Calculated properties

Ta(CH3)I4(ads) → TaI4(ads) + CH3(ads) on Al3Ta(110) with Al termination by optB88-vdW//rev-vdW-DF2 (remark: this method puts whole depositions too far uphill) -> reaction energy (each species adsorbed separately) -1.01 eV
gaseous Ru(EtCp)Me(CO)2, name: dicarbonyl(ethylcyclopentadienyl)(methyl)ruthenium by ωB97M-V//ωB97X-D3(BJ) -> Ru 4d share of the orbital emptied by vertical ionization 57 %, C 2p share of the orbital emptied by vertical ionization 29 %, O 2p share of the orbital emptied by vertical ionization 9 %, root-mean-square radius of the orbital emptied by vertical ionization 1.8 Å
low-cristobalite SiO2 (101) facet terminated by single silanols at 4.9/nm², Cl atom (bonded to Al) of intact adsorbed AlCl3, surface coverage 0.61 nm⁻² by HSE06 ΔSCF on r2SCAN+rVV10 geometries (remark: not checked against measurements) -> core-level Cl 2p3/2 binding-energy shift (relative to Cl bonded to Al in gaseous AlCl3) -1.69 eV
hydroxylated α-Al2O3(0001) surface with 15.3 bridging OH groups per nm², O atom (in Cl3MoO; bonded to Mo) of the adsorbed product of the step O-H* + MoOCl4 → O-MoOCl3* + HCl, surface coverage 0.73 nm⁻² by HSE06 ΔSCF on r2SCAN+rVV10 geometries (remark: not checked against measurements; the product may have lower forms; less sure, as electrons probably drifted into a level that the hole pulls down) -> core-level O 1s binding-energy shift (relative to O bonded to Mo in gaseous MoOCl4) -4.04 eV
regular Ga-O bond near the interface of amorphous Al2O3 on β-Ga2O3(-201), 1.8 Å into the β-Ga2O3 from interface 1, total charge 0, reaction: Ga-O + H2 → Ga-H + H-O by HISS (remark: one path at one site in one model; the reactants have a lower arrangement; not checked against measurements) -> energy of the initial state relative to the neutral site alone and H2 in the gas 2.18 eV
gas-phase dissociative ionization e⁻ + SiCpF3 → SiCpF2⁺ (rearranged) + F + 2 e⁻ by r2SCAN-D4//ωB97X-D3(BJ) (remark: not checked against measurements) -> thermochemical threshold energy at 0 K 13.45 eV
the aqueous conversion of [Si(C2O4)2(OH)(H2O)]⁻ (octahedral, singlet, ligand bound by 4 carboxyl O) to [Si(C2O4)2(OH)]⁻ (trigonal bipyramidal, singlet, ligand bound by 4 carboxyl O), balanced by liquid water; ligand, in any protonation state: oxalate by r2SCAN-D4/SMD//B3LYP-D4 with no outer waters (remark: not checked against measurements) -> standard Gibbs energy change at 25 °C -2.4 kJ/mol
an adlayer of MoCp on Mo/Si-terminated tetragonal MoSi2(110), 1.25 nm² cell by r2SCAN+rVV10//rev-vdW-DF2 (remark: not checked against measurements; the surface itself rearranges) -> mean formation energy per adsorbate (3.2 per nm², against Mo(s), CH4(g) and H2(g)) 5.41 eV
gaseous MoMeF⁺, cation of: fluoro(methyl)molybdenum by ωB97M-V//ωB97X-D3(BJ) -> ground-state spin multiplicity 4
Cl2 on unpassivated C54-TiSi2(001), coverage 0.64 per nm², reacted: split into 2 × Cl (on Ti), 1 Cl-Cl bond opened by r2SCAN+rVV10 (remark: the thin slab distorts; the surface is metastable, as it has a lower form) -> nonlocal dispersion term of the adsorption energy -0.21 eV
Si, W at an interstitial site (W_i), neutral, defect concentration 1 × 10²⁰ cm⁻³ by r2SCAN + T-matrix and Boltzmann transport (remark: this method missed its lab check) -> lattice thermal conductivity at 300 K (free paths limited by boundaries to 20 nm) 10.9 W/(m K), lattice thermal conductivity at 300 K (free paths limited by boundaries to 100 nm) 17.7 W/(m K), lattice thermal conductivity at 300 K (free paths limited by boundaries to 1000 nm) 24.5 W/(m K)
gaseous CF3CH2CHF2, name: 1,1,1,3,3-pentafluoropropane by binary-encounter-Bethe (BEB) theory on Hartree-Fock orbitals with an ωB97M-V threshold (remark: its ionization threshold is unsure) -> peak total electron-impact ionization cross section 9.76 Å²